Computed values

Ta2Sn3Se10 (P-1), Bi substituting for Sn (site 1 of 2), 1 in 6
functional: HSE06+D3(BJ)
density of states within about 0.4 eV of the Fermi level: 0.172 states/eV per atom

NbCrP (P-62m)
functional: MACE-MPA-0 (machine-learned potential)
elastic constant C44: 139.6 GPa
Poisson's ratio (Hill average): 0.321
longitudinal speed of sound in a polycrystal: 7.491 km/s
transverse speed of sound in a polycrystal: 3.850 km/s
elastic Debye temperature: 542.1 K

Ruddlesden-Popper Ba2SnO4 (I4/mmm), Ge substituting for O (next to 1 Sn), 1 in 20
functional: BEEF-vdW
net spin moment of the cell: 2 μB
largest spin moment on one atom: 0.668 μB

PtS (P42/m)
functional: HSE06
lattice constant a: 6.431 Å
lattice constant c: 6.597 Å